r2SCAN+U predicts that Ba3CeNi2O8 in P-3m1 has a nearest-neighbour Ni–O distance of 1.74 Å, a nearest-neighbour Ce–O distance of 2.22 Å and a nearest-neighbour Ba–O distance of 2.42 Å.
r²SCAN gives ZrFeNiSi2 in I-4m2 a shear modulus of elasticity of 98.8 GPa, a Young's modulus (Y) of 248 GPa, a Poisson's ratio ν of 0.25, a mass per unit volume of 6.35 g/cm³, a bulk modulus of 166 GPa and a universal elastic anisotropy (AU) of 0.13.
r²SCAN gives YbNiAl in P-62m an ytterbium 5d occupation number per atom of 2.1, a mean energy of the filled ytterbium 5d states measured from the Fermi level of -2.74 eV, an ytterbium 4f occupation number per atom of 13.6, a mean energy of the filled ytterbium 4f states measured from the Fermi level of -0.38 eV, a nickel 3d occupation number per atom of 8.9 and a mean energy of the filled nickel 3d states measured from the Fermi level of -1.90 eV.
r²SCAN gives La2NiSi3 in P6/mmm a V/N of 21.1 Å3/atom.
r²SCAN predicts that La3PtCu in C2/m has an unscreened plasma frequency of 2.54 eV, an rms electron group velocity at EF of 2.83 ×10⁵ m/s, an electrical resistivity times electron MFP of 23.5 ×10⁻¹⁶ Ω m², an ωp,min of 2.02 eV, a largest intraband plasma frequency of 3.15 eV and a ρ0λ along the best axis of 16.4 ×10⁻¹⁶ Ω m².
r²SCAN gives NiRu4Ir5 in P4/mmm a nearest-neighbour Ni–Ir distance of 2.61 Å, a nearest-neighbour Ru–Ir distance of 2.65 Å and an Ir–Ir nearest-neighbor distance of 2.69 Å.
r2SCAN + spin-orbit coupling gives Rb2KTiOF5 in I4mm a SOC-induced valence-band spin splitting of 0.00 meV and a spin splitting ΔCB of 0.00 meV.
r²SCAN predicts that HfTi2Ni9 in P4/mmm has an unscreened plasma frequency of 2.18 eV, an rms electron group velocity at EF of 3.66 ×10⁵ m/s, an electrical resistivity times electron MFP of 48.3 ×10⁻¹⁶ Ω m², an ωp,min of 1.55 eV, a largest intraband plasma frequency of 2.43 eV and a ρ0λ along the best axis of 41.9 ×10⁻¹⁶ Ω m².
r²SCAN gives KSb4F13 in I-4 a nearest-neighbour Sb–F distance of 1.95 Å and a nearest-neighbour K–F distance of 2.67 Å.
r2SCAN+rVV10 predicts that Y5Au2Te2 in Cmce has an E_f of -1.16 eV atom⁻¹.
r²SCAN gives Np2O2Se in P-3m1 an E_f of -3.07 eV atom⁻¹.
HSE predicts that C10H9CuN3O6PV in P-1 has a size of the largest magnetic moment inside any copper atomic sphere of 0.75 Bohr magnetons.
r²SCAN gives YMg4Ag5 in P4/mmm an elastic stiffness constant C11 of 84.7 GPa, an elastic stiffness constant C12 of 60.0 GPa, an elastic stiffness constant C13 of 58.3 GPa, an elastic stiffness constant C33 of 97.9 GPa, an elastic stiffness constant C44 of 45.3 GPa and an elastic stiffness constant C66 of 50.7 GPa.
HSE predicts that BaNiRuAs2 in I-4m2 has a computed VBM–CBM gap of 0.00 eV.
r²SCAN predicts that BaCa2Mg2In2 in R-3m has a nearest-neighbour Mg–In distance of 2.97 Å, a nearest-neighbour Ca–In distance of 3.29 Å and a nearest-neighbour Ba–Mg distance of 3.88 Å.
r²SCAN gives KBeScF6 in P21/m a mean net atomic charge of K from Bader analysis of 0.91 e, a mean net atomic charge of Be from Bader analysis of 1.78 e, a mean net atomic charge of Sc from Bader analysis of 2.29 e and a mean net atomic charge of F from Bader analysis of -0.83 e.